First-principles data

When a 2D sheet of GeBi<sub>2</sub>Te<sub>4</sub> is calculated with DFT (PBEsol), the lattice constant a is 4.286 Å, the mean distance to the nearest neighbour is 3.002 Å and the height between the outermost atoms is 10.93 Å.

We ran DFT (PBE) on CdZnS2 (space group R3m) (-1.5% biaxial strain in the (10-10) plane, other dimensions held) and found that its computed band gap is 1.47 eV.

We ran DFT (PBE) on tetragonal RuNiAl<sub>2</sub> (space group P4/mmm) (biaxially strained by -3% in the (001) plane) and found that its density of states within about 0.2 eV of the Fermi level is 0.365 states/eV per atom, its mean Fermi velocity is 5.293 10⁵ m/s, its energy relative to the unstrained cell is 24.18 meV/atom and its mean in-plane stress, positive in tension is -10.26 GPa.

We ran DFT (PBEsol) on cubic ordered ZnSe<sub>0.25</sub>S<sub>0.75</sub> (space group P-43m) (5 GPa) (remark: without LO-TO splitting) and found that its top optical phonon is 339 cm⁻¹.

We ran SevenNet-l3i5 (machine-learned potential) on rhombohedral PbSnGe<sub>2</sub> (space group R3m) and found that its bulk modulus is 48 GPa.

We ran B3LYP on monoclinic TiSiO<sub>4</sub> (space group P2) and found that its computed smallest direct gap is 6.014 eV.

We ran AM05 on rhombohedral CuAlTi<sub>2</sub>O<sub>6</sub> (space group R3) (remark: doubtful) and found that its mean electron mass is 3.09 electron masses.

When CoNiSi4 (space group I41/amd) is calculated with DFT (PBEsol), the lattice constant a is 5.340 Å, the lattice constant c is 10.63 Å, the density is 5.037 g/cm³ and the mean distance to the nearest neighbour is 2.302 Å.